We ran r2SCAN on a neutral Ir-on-Yb antisite in YbIr2 (Fd-3m) (24-atom cell, Ir-rich) and found that its E_form is 2.12 eV.

We ran vdW-DF-cx on a neutral Cu_Rh center in RhCu₇ (Fm3̄m) (32-atom cell, Rh-rich) (remark: doubtful: it includes the strain energy of another functional's geometry) and found that its E_form is -0.12 eV.

When a neutral Fe vacancy in calcite-type FeBO3 (R-3c) (40-atom cell, from the pure elements) is calculated with PBEsol, the E_form is 4.15 eV.

We ran LDA on a neutral K_Sn center (6-fold site) in KNaSn₂Cl₆ (R3) (30-atom cell, from the pure elements) (remark: doubtful: it includes the strain energy of another functional's geometry) and found that its E_form is -1.68 eV.

We ran r2SCAN on a neutral Va_Ga center (4-fold site) in Ba₂Zn₄Ga₃Si (P4̄m2) (30-atom cell, from the pure elements) and found that its E_form is 0.42 eV.

When a neutral Va_Ti center in Mg₂ScTi₃S₈ (R3̄m) (28-atom cell, from the pure elements) is calculated with r2SCAN, the E_form is 3.59 eV.

We ran r²SCAN+D3(BJ)-ATM on a neutral Pt_Hf center in Hf₂PtSi₂ (P4/mbm) (40-atom cell, from the pure elements) and found that its E_form is 1.84 eV.

When a neutral Cuᵢ center in AgIn₅S₄Se₄ (P4̄2m) (28-atom cell, from the pure elements) is calculated with r²SCAN+D3(BJ)-ATM, the E_form is 0.66 eV.

We ran WC on a neutral Va_H center in KCuH₂ (I4̄2d) (32-atom cell, from the pure elements) (remark: doubtful: it includes the strain energy of another functional's geometry) and found that its E_form is 1.45 eV.

When a neutral Va_Ga center in ScV₂Ga₄ (I4/mmm) (28-atom cell, from the pure elements) is calculated with PBEsol, the E_form is 2.53 eV.

When a neutral Va_Pt center in Pt₆ZnSb (Fm3̄m) (32-atom cell, from the pure elements) is calculated with PBEsol, the E_form is 0.77 eV.

When a neutral Va_Al center in Nb₂Al (I4/mcm) (24-atom cell, Nb-rich) is calculated with r2SCAN, the E_form is 2.66 eV.

We ran PBEsol on a neutral Va_P center in NiSiP₂ (P4̄m2) (32-atom cell, from the pure elements) and found that its E_form is 2.66 eV.

We ran r2SCAN on a neutral Hg vacancy in HgCr2O4 (I41/amd) (28-atom cell, from the pure elements) and found that its E_form is 1.75 eV.

When a neutral Al vacancy (next to 11 Al and 1 In) in InAl8 (I4/mmm) (27-atom cell, Al-rich) is calculated with PET-OMat-S (machine-learned potential), the E_form is 0.38 eV.

We ran HSE06 on a neutral K vacancy (9-fold site) in K3Ag2F7 (Ccce) (24-atom cell, from the pure elements) (remark: doubtful: it includes the strain energy of another functional's geometry) and found that its E_form is 4.44 eV.

When a neutral Au_In center (site 2 of 2) in Pd₁₅AuIn₄ (P4/mmm) (40-atom cell, from the pure elements) is calculated with r2SCAN, the E_form is 1.66 eV.

We ran SevenNet-l3i5 (machine-learned potential) on a neutral Laᵢ center in Mg₂La₃Pt₂AuIn (Amm2) (36-atom cell, from the pure elements) and found that its E_form is 2.58 eV.

We ran SevenNet-l3i5 (machine-learned potential) on a neutral Na interstitial in NaSrLaBr6 (P3) (27-atom cell, from the pure elements) and found that its E_form is -0.75 eV.

We ran r²SCAN+SOC on a neutral Va_Cu center in CaScCuS₂Te (Cmcm) (36-atom cell, from the pure elements) (remark: doubtful: it includes the strain energy of another functional's geometry) and found that its E_form is 0.30 eV.

When a neutral Mn vacancy in Cs2MnSe2 (Ibam) (30-atom cell, from the pure elements) is calculated with LDA (remark: not the ground state; doubtful: it includes the strain energy of another functional's geometry), the E_form is 0.90 eV.

We ran HSE06 on a neutral Va_H center in Rb₂KCoH₆ (Fm3̄m) (40-atom cell, from the pure elements) (remark: doubtful: it includes the strain energy of another functional's geometry) and found that its E_form is 0.90 eV.

We ran PBEsol on a neutral Va_Pb center (site 3 of 3) in Pb₅Sn₂S₇ (P1̄) (28-atom cell, from the pure elements) and found that its E_form is 1.66 eV.

We ran LDA on a neutral Pbᵢ center in IrCoPbO₆ (P312) (27-atom cell, from the pure elements) (remark: doubtful: it includes the strain energy of another functional's geometry) and found that its E_form is 0.17 eV.

When a neutral Co_Ir center in IrCo₃Si₂ (Pmc2₁) (24-atom cell, from the pure elements) is calculated with r2SCAN, the E_form is 0.41 eV.

When a neutral Va_Bi center in Ti₆InBi (Pm3̄) (32-atom cell, from the pure elements) is calculated with PBEsol, the E_form is 3.72 eV.

We ran MACE-MPA-0 (machine-learned potential) on a neutral P vacancy (8-fold site) in PaP2 (P4/nmm) (24-atom cell, P-rich) and found that its E_form is 1.61 eV.

We ran PBEsol on a neutral Va_Zn center (site 1 of 2) in MgIr₄Zn₂Ga (P4/mmm) (32-atom cell, from the pure elements) and found that its E_form is 2.90 eV.

We ran optB88-vdW on a neutral Si_Ge center in YIr₆Ge₃Si (P6̄m2) (33-atom cell, from the pure elements) (remark: doubtful: it includes the strain energy of another functional's geometry) and found that its E_form is -1.06 eV.

We ran HSE06 on a neutral Va_Cu center (site 3 of 3) in MgCu₉Sn₂ (C2/m) (36-atom cell, from the pure elements) (remark: doubtful: it includes the strain energy of another functional's geometry) and found that its E_form is 0.79 eV.

When a neutral Va_Cl center in Li₂TeCl₆ (P3̄1m) (27-atom cell, from the pure elements) is calculated with r²SCAN+D3(BJ), the E_form is 2.13 eV.

When a neutral Va_O center in Cu₇BiO₁₂ (Im3̄) (40-atom cell, from the pure elements) is calculated with BEEF-vdW (remark: doubtful: it includes the strain energy of another functional's geometry), the E_form is 0.63 eV.